The band of the scissor of SiH2 bonded to Cl and Si (one mode per cell) at the reacting site after the step SiH3Cl(g) → SiH2Cl* + H* (at the two atoms of one dimer (bare Si and bare Si)) on clean (2 × 1) Si(001) surface (cell covering 2.4 square nanometres) was studied in DFT-PBEsol (remark: not checked against measurements; the product may have lower forms; rough, from few k-points), where its integrated IR absorption intensity per cell, summed over both in-plane polarisations equals 120 km/mol.